DFT results

At the BEEF-vdW on rev-vdW-DF2 geometries level, an ordered monolayer of the carboxylic acid C3H6O2 (R-COOH → RCOO* + ½ H2, R = ethyl) on clean cobalt (0001) surface (4.76 molecules per nm², 1 per cell) (remark: not checked against measurements; uncertain by about 0.2 μB) shows a spin moment change Δms of the FM slab on coating of 0.0 μB per molecule.